Relaxed structures from a DFT study of SiH2I2 adsorbed on Si-terminated MnP-type RhSi(011) (axes b < a < c) precovered with 10.1 F per nm²

They can include metastable forms and reference structures, such as a clean host or a free molecule. Learned potentials proposed many of the starting structures, and made any amorphous part.

A slab (F16H2I2Rh48Si49), relaxed in rev-vdW-DF2 with the first 48 atoms held:
117
Lattice="13.2151 0 0 -5.5688 11.9845 0 0 0 25" pbc="T T F"
Si 12.645 1.027 6
Si 5.431 1.414 6
Si 7.949 4.023 6
Si 0.735 4.41 6
Si 3.253 7.019 6
Si 9.255 7.406 6
Si -1.443 10.016 6
Si 4.559 10.403 6
Rh 10.353 0.718 6.726
Rh 1.421 2.201 6.726
Rh 5.657 3.714 6.726
Rh 9.94 5.197 6.726
Rh 0.961 6.71 6.726
Rh 5.244 8.194 6.726
Rh -3.735 9.707 6.726
Rh 0.548 11.19 6.726
Rh 3.475 0.243 6.992
Rh 7.711 1.756 6.992
Rh -1.221 3.239 6.992
Rh 3.015 4.752 6.992
Rh 7.298 6.235 6.992
Rh -1.681 7.748 6.992
Rh 2.602 9.231 6.992
Rh 6.838 10.744 6.992
Si 3.701 2.543 7.718
Si 9.702 2.93 7.718
Si -0.995 5.539 7.718
Si 5.006 5.926 7.718
Si 7.524 8.535 7.718
Si 0.31 8.922 7.718
Si 2.828 11.531 7.718
Si -4.386 11.918 7.718
Si 0.161 2.173 8.795
Si 6.162 2.559 8.795
Si 8.68 5.169 8.795
Si 1.466 5.556 8.795
Si 3.984 8.165 8.795
Si -3.23 8.552 8.795
Si -0.712 11.161 8.795
Si 5.289 11.548 8.795
Rh 6.848 0.35 9.521
Rh 11.084 1.863 9.521
Rh 2.152 3.346 9.521
Rh 6.388 4.859 9.521
Rh -2.544 6.343 9.521
Rh 1.692 7.856 9.521
Rh 5.975 9.339 9.521
Rh -3.004 10.852 9.521
Rh 4.235 1.37 9.712
Rh 8.457 2.934 9.748
Rh -0.49 4.382 9.741
Rh 3.742 5.911 9.744
Rh 8.036 7.365 9.748
Rh 3.373 10.383 9.736
Rh -0.973 8.884 9.755
Rh 7.584 11.934 9.796
Si 4.428 3.696 10.443
Si 9.136 0.696 10.48
Si 1.982 1.103 10.483
Si 10.436 4.116 10.526
Si 5.755 7.095 10.524
Si 8.256 9.694 10.489
Si 1.06 10.057 10.453
Si -0.257 6.695 10.572
Si 11.646 0.818 11.602
Si 0.83 3.578 11.646
Si 2.248 6.732 11.584
Si 5.581 0.357 11.694
Si 6.92 3.707 11.65
Si 9.403 6.394 11.671
Si 4.765 9.337 11.664
Si -2.436 9.681 11.687
Rh 3.234 0.001 12.144
Rh 7.659 1.465 12.146
Rh -1.413 3.089 12.15
Rh 2.934 4.463 12.227
Rh 7.052 6.027 12.246
Rh -1.82 7.412 12.233
Rh 2.449 9.127 12.187
Rh 6.732 10.606 12.236
Rh 0.65 1.187 12.357
Rh 4.992 2.628 12.373
Rh 4.413 7.076 12.413
Rh 8.796 8.693 12.441
Rh -0.125 10.12 12.405
Rh 9.108 4.041 12.453
Rh 4.151 11.668 12.549
Rh 0.394 5.867 12.633
Si 5.13 4.893 13.244
Si -4.218 10.956 13.237
Si 1.847 11.23 13.296
Si 9.489 1.882 13.675
Si 1.332 7.826 13.812
F 11.064 2.27 14.201
F 1.244 2.339 14.333
Si 2.579 3.34 14.253
Si -1.908 6.282 14.295
F 10.163 5.077 14.352
Si 7.255 6.638 14.492
F 3.691 2.229 14.684
F 8.361 7.827 14.705
I 5.525 10.473 14.707
F -0.644 5.362 14.823
F 0.209 8.512 14.767
F 5.187 4.721 14.855
F 2.344 7.223 14.917
F -4.112 10.984 14.857
F 1.688 11.336 14.898
F 8.871 1.857 15.166
F 5.96 7.33 15.16
F 7.734 5.526 15.527
H -0.21 1.047 15.619
F 2.345 4.224 15.557
F -2.26 7.149 15.586
Si 12.043 0.222 16.376
H 10.819 0.913 16.846
I 7.502 10.892 18.124

A slab (F16H2I2Rh48Si49), relaxed in rev-vdW-DF2 with the first 48 atoms held:
117
Lattice="13.2151 0 0 -5.5688 11.9845 0 0 0 25" pbc="T T F"
Si 12.645 1.027 6
Si 5.431 1.414 6
Si 7.949 4.023 6
Si 0.735 4.41 6
Si 3.253 7.019 6
Si 9.255 7.406 6
Si -1.443 10.016 6
Si 4.559 10.403 6
Rh 10.353 0.718 6.726
Rh 1.421 2.201 6.726
Rh 5.657 3.714 6.726
Rh 9.94 5.197 6.726
Rh 0.961 6.71 6.726
Rh 5.244 8.194 6.726
Rh -3.735 9.707 6.726
Rh 0.548 11.19 6.726
Rh 3.475 0.243 6.992
Rh 7.711 1.756 6.992
Rh -1.221 3.239 6.992
Rh 3.015 4.752 6.992
Rh 7.298 6.235 6.992
Rh -1.681 7.748 6.992
Rh 2.602 9.231 6.992
Rh 6.838 10.744 6.992
Si 3.701 2.543 7.718
Si 9.702 2.93 7.718
Si -0.995 5.539 7.718
Si 5.006 5.926 7.718
Si 7.524 8.535 7.718
Si 0.31 8.922 7.718
Si 2.828 11.531 7.718
Si -4.386 11.918 7.718
Si 0.161 2.173 8.795
Si 6.162 2.559 8.795
Si 8.68 5.169 8.795
Si 1.466 5.556 8.795
Si 3.984 8.165 8.795
Si -3.23 8.552 8.795
Si -0.712 11.161 8.795
Si 5.289 11.548 8.795
Rh 6.848 0.35 9.521
Rh 11.084 1.863 9.521
Rh 2.152 3.346 9.521
Rh 6.388 4.859 9.521
Rh -2.544 6.343 9.521
Rh 1.692 7.856 9.521
Rh 5.975 9.339 9.521
Rh -3.004 10.852 9.521
Rh 4.231 1.368 9.74
Rh -0.47 4.389 9.74
Rh 3.368 10.379 9.739
Rh 8.453 2.94 9.764
Rh 3.742 5.906 9.751
Rh 8.068 7.412 9.752
Rh -0.971 8.882 9.761
Rh 7.588 11.94 9.814
Si 9.128 0.692 10.464
Si 1.98 1.113 10.468
Si 4.425 3.691 10.468
Si 10.466 4.101 10.489
Si 5.764 7.102 10.481
Si 1.061 10.058 10.463
Si -0.26 6.694 10.587
Si 8.235 9.729 10.566
Si 9.454 6.367 11.621
Si 2.251 6.704 11.576
Si -2.43 9.658 11.637
Si 5.523 0.351 11.713
Si 11.716 0.78 11.661
Si 0.84 3.516 11.653
Si 6.91 3.687 11.658
Si 4.76 9.351 11.66
Rh 7.07 6.046 12.141
Rh -2.347 11.956 12.133
Rh 7.654 1.442 12.154
Rh 11.713 3.041 12.18
Rh 2.44 9.097 12.19
Rh 6.689 10.504 12.241
Rh 2.966 4.453 12.257
Rh -1.79 7.399 12.271
Rh 0.734 1.271 12.353
Rh 4.999 2.638 12.417
Rh 9.099 4.099 12.385
Rh 4.424 7.082 12.381
Rh -0.127 10.107 12.411
Rh 8.762 8.498 12.506
Rh 4.135 11.597 12.499
Rh 0.41 5.804 12.62
Si 9.751 1.941 13.241
Si 5.213 4.949 13.254
Si 1.859 11.22 13.301
Si 1.367 7.747 13.817
Si 7.331 7.288 14.062
F -3.87 11.375 14.125
F 1.466 2.219 14.343
Si 2.704 3.336 14.29
F 10.074 5.018 14.326
Si -1.893 6.118 14.259
Si -3.783 9.734 14.354
F -0.702 5.062 14.712
F 3.889 2.329 14.787
F 5.995 7.866 14.768
F 0.283 8.419 14.811
F -2.252 9.639 14.829
I 5.679 10.849 14.808
F 9.779 2.016 14.869
F 5.347 4.882 14.866
F 2.436 7.152 14.876
F 1.719 11.36 14.904
H -0.865 1.959 15.026
F 8.111 6.685 15.321
F 2.365 4.213 15.578
F -2.137 6.938 15.605
F 8.602 9.537 15.716
Si 12.054 0.977 16.101
H 10.889 1.23 16.975
I 0.776 0.486 17.457

A slab (F16H2I2Rh48Si49), relaxed in rev-vdW-DF2 with the first 48 atoms held:
117
Lattice="13.2151 0 0 -5.5688 11.9845 0 0 0 25" pbc="T T F"
Si 12.645 1.027 6
Si 5.431 1.414 6
Si 7.949 4.023 6
Si 0.735 4.41 6
Si 3.253 7.019 6
Si 9.255 7.406 6
Si -1.443 10.016 6
Si 4.559 10.403 6
Rh 10.353 0.718 6.726
Rh 1.421 2.201 6.726
Rh 5.657 3.714 6.726
Rh 9.94 5.197 6.726
Rh 0.961 6.71 6.726
Rh 5.244 8.194 6.726
Rh -3.735 9.707 6.726
Rh 0.548 11.19 6.726
Rh 3.475 0.243 6.992
Rh 7.711 1.756 6.992
Rh -1.221 3.239 6.992
Rh 3.015 4.752 6.992
Rh 7.298 6.235 6.992
Rh -1.681 7.748 6.992
Rh 2.602 9.231 6.992
Rh 6.838 10.744 6.992
Si 3.701 2.543 7.718
Si 9.702 2.93 7.718
Si -0.995 5.539 7.718
Si 5.006 5.926 7.718
Si 7.524 8.535 7.718
Si 0.31 8.922 7.718
Si 2.828 11.531 7.718
Si -4.386 11.918 7.718
Si 0.161 2.173 8.795
Si 6.162 2.559 8.795
Si 8.68 5.169 8.795
Si 1.466 5.556 8.795
Si 3.984 8.165 8.795
Si -3.23 8.552 8.795
Si -0.712 11.161 8.795
Si 5.289 11.548 8.795
Rh 6.848 0.35 9.521
Rh 11.084 1.863 9.521
Rh 2.152 3.346 9.521
Rh 6.388 4.859 9.521
Rh -2.544 6.343 9.521
Rh 1.692 7.856 9.521
Rh 5.975 9.339 9.521
Rh -3.004 10.852 9.521
Rh 4.225 1.379 9.73
Rh -0.478 4.373 9.749
Rh 8.05 7.376 9.709
Rh -0.962 8.898 9.741
Rh 3.354 10.374 9.734
Rh 8.451 2.942 9.769
Rh 3.74 5.92 9.755
Rh 7.595 11.94 9.827
Si 9.125 0.714 10.482
Si 1.983 1.102 10.517
Si 4.415 3.709 10.474
Si 10.458 4.099 10.508
Si -0.257 6.696 10.489
Si 5.746 7.088 10.477
Si 8.247 9.694 10.519
Si 1.063 10.065 10.504
Si 5.533 0.457 11.63
Si 11.698 0.759 11.646
Si 0.877 3.428 11.63
Si 9.439 6.379 11.641
Si 4.73 9.475 11.645
Si -2.422 9.725 11.621
Si 6.904 3.722 11.657
Si 2.275 6.765 11.695
Rh 11.785 3.056 12.139
Rh 7.1 6.114 12.135
Rh 7.637 1.458 12.198
Rh 2.408 9.057 12.193
Rh 6.744 10.479 12.201
Rh -2.343 11.971 12.211
Rh 2.949 4.518 12.253
Rh -1.74 7.494 12.258
Rh 0.72 1.208 12.409
Rh 4.99 2.692 12.43
Rh 9.099 4.047 12.405
Rh 0.343 5.71 12.457
Rh 4.578 7.205 12.481
Rh 8.806 8.597 12.469
Rh -0.153 10.155 12.469
Rh 4.197 11.773 12.461
Si 5.17 4.981 13.262
Si 0.48 7.984 13.306
Si 6.648 8.03 13.641
Si 9.496 1.875 13.726
Si -3.683 10.6 13.714
Si 1.37 11.627 13.672
F 11.039 2.38 14.201
F 6.226 9.55 14.237
Si 2.581 3.412 14.287
F 9.86 5.202 14.313
Si -2.094 6.29 14.253
F 1.298 2.36 14.38
F 2.574 10.822 14.456
F -4.886 11.428 14.46
F 3.749 2.369 14.735
F -0.909 5.26 14.696
F 6.101 0.21 14.922
F 5.398 4.884 14.853
F 0.669 7.884 14.907
H 3.822 8.338 15.04
F -2.818 10.098 14.972
F 7.002 7.389 15.077
F 8.882 1.832 15.21
F 2.325 4.348 15.55
F -2.378 7.174 15.543
Si 3.606 8.682 16.497
H 2.18 8.981 16.765
I 4.921 10.686 17.037
I 4.298 6.752 17.816

A slab (F16Rh48Si48), relaxed in rev-vdW-DF2 with the first 48 atoms held:
112
Lattice="13.2151 0 0 -5.5688 11.9845 0 0 0 25" pbc="T T F"
Si 12.645 1.027 6
Si 5.431 1.414 6
Si 7.949 4.023 6
Si 0.735 4.41 6
Si 3.253 7.019 6
Si 9.255 7.406 6
Si -1.443 10.016 6
Si 4.559 10.403 6
Rh 10.353 0.718 6.726
Rh 1.421 2.201 6.726
Rh 5.657 3.714 6.726
Rh 9.94 5.197 6.726
Rh 0.961 6.71 6.726
Rh 5.244 8.194 6.726
Rh -3.735 9.707 6.726
Rh 0.548 11.19 6.726
Rh 3.475 0.243 6.992
Rh 7.711 1.756 6.992
Rh -1.221 3.239 6.992
Rh 3.015 4.752 6.992
Rh 7.298 6.235 6.992
Rh -1.681 7.748 6.992
Rh 2.602 9.231 6.992
Rh 6.838 10.744 6.992
Si 3.701 2.543 7.718
Si 9.702 2.93 7.718
Si -0.995 5.539 7.718
Si 5.006 5.926 7.718
Si 7.524 8.535 7.718
Si 0.31 8.922 7.718
Si 2.828 11.531 7.718
Si -4.386 11.918 7.718
Si 0.161 2.173 8.795
Si 6.162 2.559 8.795
Si 8.68 5.169 8.795
Si 1.466 5.556 8.795
Si 3.984 8.165 8.795
Si -3.23 8.552 8.795
Si -0.712 11.161 8.795
Si 5.289 11.548 8.795
Rh 6.848 0.35 9.521
Rh 11.084 1.863 9.521
Rh 2.152 3.346 9.521
Rh 6.388 4.859 9.521
Rh -2.544 6.343 9.521
Rh 1.692 7.856 9.521
Rh 5.975 9.339 9.521
Rh -3.004 10.852 9.521
Rh 4.232 1.372 9.723
Rh -0.487 4.383 9.741
Rh 8.04 7.359 9.743
Rh 3.37 10.374 9.712
Rh 8.456 2.94 9.752
Rh 3.749 5.92 9.758
Rh -0.974 8.884 9.755
Rh 7.588 11.952 9.761
Si 4.428 3.698 10.45
Si 8.258 9.695 10.446
Si 1.062 10.06 10.447
Si 9.123 0.7 10.458
Si 1.975 1.11 10.507
Si 10.441 4.117 10.523
Si 5.759 7.105 10.53
Si -0.257 6.697 10.572
Si 11.648 0.812 11.636
Si 0.836 3.555 11.646
Si 2.244 6.732 11.59
Si 5.572 0.361 11.699
Si 6.914 3.709 11.656
Si 9.396 6.372 11.675
Si -2.439 9.677 11.693
Si 4.796 9.363 11.761
Rh 7.66 1.466 12.146
Rh -1.414 3.093 12.147
Rh 6.773 10.595 12.131
Rh 2.931 4.466 12.227
Rh 7.043 6.031 12.246
Rh -1.834 7.4 12.229
Rh 2.454 9.129 12.173
Rh -2.353 11.969 12.16
Rh 0.637 1.174 12.382
Rh 4.99 2.637 12.387
Rh 9.109 4.026 12.443
Rh 4.417 7.081 12.416
Rh 8.79 8.691 12.4
Rh -0.127 10.12 12.397
Rh 4.15 11.649 12.448
Rh 0.389 5.864 12.626
Si 5.124 4.901 13.261
Si -4.286 10.947 13.272
Si 1.863 11.215 13.276
Si 9.53 1.805 13.68
Si 1.305 7.84 13.798
F 11.072 2.295 14.172
F 1.229 2.332 14.337
Si 2.554 3.333 14.255
Si -1.956 6.269 14.293
F 10.096 5.082 14.356
Si 7.21 6.745 14.477
F 3.684 2.223 14.645
F 8.372 7.874 14.672
F 0.166 8.544 14.719
F -0.687 5.33 14.767
F 5.157 4.765 14.871
F 2.293 7.231 14.913
F -4.133 10.963 14.872
F 1.709 11.332 14.871
F 5.913 7.519 15.023
F 8.895 1.772 15.151
F 2.344 4.226 15.551
F 7.617 5.65 15.555
F -2.266 7.137 15.588
